At the HSE06-D3(BJ)//r2SCAN+rVV10 level, the etch step (*Ge)SiF3 + F(g) → *Ge• + SiF4(g) (F• breaking the last Si-Ge back bond, from the Si side; once the site has reacted with 2 F2) on Si0.5Ge0.5(100)-(2×1), with one F on each dimer atom (at a site where one Si atom starts bonded to F at 1.56, F at 1.59, F at 1.59, Ge at 2.36 Å, 1.22 nm² cell) (remark: this method missed its lab check on barriers; its electronic state is in doubt; no saddle was found; one random arrangement of the alloy; semilocal DFT tends to lower or remove radicals' barriers) shows an effective barrier including desorption, defined as the largest rise from any state to a later state of 0.48 eV.
At the DD-r2SCAN level, the B$_{Si}$–H$_{i}$ complex in β-silicon nitride (spin magnetic moments of 1 and 0 μB in charge states -1 and -2, respectively, metastable in charge state -2) (remark: one charge is never the lowest (negative U); it has rearranged away from the named sites; the pair isn't bound at some charges) shows an E(-/2-) - E$_{VBM}$ of 3.91 eV and an E$_{CBM}$ - E(-/2-) of 3.04 eV.
According to transition-state theory on RPBE with PBEsol's prefactor, a single cobalt adatom at the B-type step edge, with its triangular microfacet, on rhodium (111) (remark: the same calculation in r2SCAN+rVV10 missed its lab check on barriers) has an edge-diffusion jump rate per path along the base of the step at 25 °C of 2.6e+06 s⁻¹, an edge-diffusion jump rate per path along the base of the step at 100 °C of 4e+07 s⁻¹, an edge-diffusion jump rate per path along the base of the step at 250 °C of 8.8e+08 s⁻¹ and an edge-diffusion jump rate per path along the base of the step at 400 °C of 4.9e+09 s⁻¹.
According to r2SCAN meta-GGA, As$_{Al}$ in alpha-alumina (minimum-energy configuration at every charge state) (remark: not checked against measurements) has a relaxation volume (charge state -1, electron reservoir at the VBM) of 12.9 Å³ and a relaxation volume of the defect with charge -1, electron chemical potential at the CBM of 4.9 Å³.
According to PBE0-D3(BJ), the gas-phase reaction Zr(NEtMe)4 + H2O → Zr(NEtMe)3(OH) + HNEtMe (remark: not checked against measurements; the reactants first form a complex; the barrier from the reactants' complex may be much higher) has a single-step enthalpy of the transition state relative to separated reactants at 298 K of -30.2 kJ/mol and an activation entropy at 298 K and 1 bar for a single step, relative to separated reactants of -162 J/(mol K).
According to HSE06 on r2SCAN+rVV10 cells, amorphous In$_{2}$O$_{3}$ (remark: a learned potential made the glass) has a calculated bandgap including band-tail states of 2.10 eV.
At the LAK on r2SCAN geometries level, a Zn atom (bonded to 4 O; 3.89 Å from the defect) at an O vacancy holding one H (charge -1; as H on metal; the missing O was bonded to 1 In, 1 Ga and 2 Zn; nearest metals Zn at 1.8 Å, In at 2.0 Å, Ga at 2.2 Å, Zn at 2.3 Å and In at 3.4 Å) in melt-quenched amorphous InGaZnO$_{4}$ (quench rate 270 K/ps) (remark: such values missed their lab check; a learned potential made the glass; it may ionize in a larger cell; metals trap two of the electrons, and in HSE06 such forms are almost never as stable as charge +1; includes a lasting rearrangement of the glass) shows a ⁶⁷Zn C_Q of 31.1 MHz.
According to r2SCAN ΔSCF on r2SCAN+rVV10 geometries, a Cl atom (bonded to In of the surface) of reacted HCl (split into Cl (on In) and H (on P)) on bare InP (110) substrate (at a coverage of 0.68/nm²) (remark: not checked against measurements; other products may be lower) has a Cl 2p3/2 binding energy shift relative to Cl bonded to H in gas-phase HCl of -5.00 eV, a Cl 2p3/2 binding-energy shift excluding final-state relaxation, relative to Cl bound to H in gaseous HCl of -1.76 eV and an electronic relaxation part of the chlorine 2p3/2 XPS shift, referenced to Cl attached to H in HCl vapour of -3.24 eV.